Simulation summary

otherwise Br-covered Si(001)-2×1, reaction Ge2H6(g) → GeH3* + GeH3* (dissociative adsorption) at the two atoms of one dimer (bare Si and bare Si), 2.36 nm² cell
functional: transition-state theory on HSE06-D3(BJ)//r2SCAN+rVV10 with a ωB97M-V cluster correction
remark: r2SCAN+rVV10 missed its lab check on barriers; a lower path may exist
lg(r/s⁻¹) per free surface site, gas → TS, 1 Torr, 400 °C: 2.4
lg(r/s⁻¹) per free surface site, gas → TS, 1 Torr, 600 °C: 2.2
lg(r/s⁻¹) per free surface site, gas → TS, 1 Torr, 800 °C: 2.1
lg(r/s⁻¹) per free surface site, gas → TS, 1 Torr, 1000 °C: 2.1
common logarithm of the rate constant in s⁻¹ for the adsorbed reactant to cross the barrier at 400 °C: 7.7
common logarithm of the rate constant in s⁻¹ for the adsorbed reactant to cross the barrier at 600 °C: 8.8

α-cristobalite SiO2(101) with 4.9 single silanols per nm², etch step (*O)3Si(OH) + HF(g) → (*O)2SiF(OH) + *OH (HF breaking the Si-O back bond, with a neighbouring group of the surface as the proton's relay), 1.63 nm² cell
functional: transition-state theory on rev-vdW-DF2//r2SCAN+rVV10
remark: r2SCAN+rVV10 missed its lab check on barriers; a lower path may exist
log10 of the pseudo-first-order rate constant in s⁻¹ per free site, from the gas at 1 Torr and 25 °C: -22.3
log10 of the pseudo-first-order rate constant in s⁻¹ per free site, from the gas at 1 Torr and 250 °C: -12.0
log10 of the pseudo-first-order rate constant in s⁻¹ per free site, from the gas at 1 Torr and 600 °C: -6.5
lg(k/s⁻¹) at 25 °C, reactant already adsorbed: -22.2
lg(k/s⁻¹) at 250 °C, reactant already adsorbed: -7.5
lg(k/s⁻¹) at 600 °C, reactant already adsorbed: 0.2